Computed values

[r²SCAN+rVV10] BeTlRbBr4 in P21/m, No. 11: energy above hull = 7 meV/atom, cohesive energy = 3.23 eV/atom, density = 4.75 g/cm³, formation energy with spin-orbit coupling = -1.348 eV/atom